Simulation summary

Calculations on Cd6S5Te (space group R3) (+1% uniaxial strain along [1-100], other dimensions held) with HSE06 yield a ⟨dNN⟩ of 2.581 Å, a d_min(Cd–first shell) of 2.543 Å and a distance from cadmium to the furthest atom in its first coordination sphere of 2.798 Å.
Calculations on C₂Hf₃S₂Zr (space group No. 164) with vdW-DF-cx (remark: doubtful: it includes the strain energy of another functional's geometry) yield an energy relative to the P3m1 ordering of -0.026 meV/atom.
Calculations on WCo3Si5 (space group I-4m2) (+0.8% biaxial strain in the (001) plane) with r²SCAN yield a cell parameter a of 3.836 Å, a lattice parameter c of 16.20 Å, a calculated density of 6.980 g/cm3, a ⟨dNN⟩ of 2.331 Å, a d_min(W–first shell) of 2.348 Å and a distance from tungsten to the furthest atom in its first coordination sphere of 2.348 Å.
With PBEsol+D3(BJ), we obtain for CClN (space group No. 107) (at 1.5 GPa) a computed E_gap of 4.32 eV.
With GGA-PBEsol, we obtain for MgZnO2 (space group C2/m) (+3% biaxial strain in the (001) plane) a computed E_gap of 1.71 eV. Experimentally, Mg0.5Zn0.5O (alloy) has a band gap of 4.5 eV (film, metastable solid solution).
Calculations on La₄N₄NiPd (space group No. 65) (+3.6% biaxial strain parallel to (001)) with r²SCAN yield a distance from palladium to the furthest atom in its first coordination sphere of 2.141 Å and an out-of-plane strain ε⊥ for the (001) orientation of -2.297 %.
Calculations on Lu₂N₂P (space group No. 139) with MACE-MPA-0 (machine-learned potential) yield an atomic volume of 17.5 A^3/atom.
Calculations on BiO₆Sr₂Ta (space group No. 225) with r²SCAN yield a ΔEf of -2.68 eV per atom.
Calculations on F₁₂FeGe₂Mn₃ (space group No. 5) (with the lattice vectors of Mn₃FeSn₂F₁₂) with PBEsol+DMFT yield a maximum PM-phase persistent d-shell moment of 4.914 Bohr magnetons and a maximum instantaneous local moment of a d shell of 4.922 Bohr magnetons.
Calculations on CrRh₁₀W (space group No. 8) with r²SCAN (remark: doubtful: it includes the strain energy of another functional's geometry) yield a ΔEf of -0.07 eV per atom.
With r²SCAN, we obtain for CoNi2InSb (space group P-6m2) (-0.75% uniaxial strain along [1-100]) an average transverse strain of 0.269 %.
With r²SCAN, we obtain for As₅B₆Sb (space group No. 8) (biaxially strained by +2% in the (001) plane, cell otherwise fixed) a mh* (harmonic average over directions) of 0.233 m₀, a strain energy Es of 11.55 meV/atom and an average in-plane stress (tensile positive) of 6.211 GPa.
With r2SCAN+rVV10, we obtain for Cl₂OSe (space group No. 11) (at 2 GPa) a strong-absorption edge at α = 10 × 10⁴ cm⁻¹ of 3.494 eV, a 589 nm reflectivity of 16.16 %, a real refractive index (589 nm) of 2.344, an extinction coefficient k at 589 nm of 0.000, a real refractive index (193 nm) of 1.199 and an extinction coefficient k at 193 nm of 0.715.
Calculations on MgO₈Pd₄ (space group No. 166) with r²SCAN yield a cell parameter a of 6.146 Å, a lattice parameter c of 14.80 Å, a calculated density of 5.947 g/cm3, a ⟨dNN⟩ of 2.037 Å, a d_min(Mg–first shell) of 2.120 Å and a distance from magnesium to the furthest atom in its first coordination sphere of 2.120 Å.
Calculations on Ag₄CaMg₂ (space group No. 139) with SevenNet-0 (machine-learned potential) yield a bulk modulus B0 of 56 GPa.
With rev-vdW-DF2, we obtain for F₆HPd (space group No. 12) (biaxially strained by +1.5% in the (001) plane, cell otherwise fixed) (remark: doubtful: the average over energy may be far from the value at the Fermi level itself, and can even change the other way) a density of electronic states g(E) within roughly 0.2 eV on either side of the Fermi level of 0.819 states/eV per atom.